## Lu3 Nb3 O16 Sn1 W1 in P2
r2SCAN results
cell volume per atom: 12 Å³/atom

## Hg in P6/mmm, spin-restricted
r2SCAN results
ΔEf: 0.0 eV/atom

## Mn2InSbO6 in R3
r2SCAN+U results
energy relative to competing phases: 9 meV/atom

## C39 Si40 in I4̄
r2SCAN results
computed band gap: 0.6 eV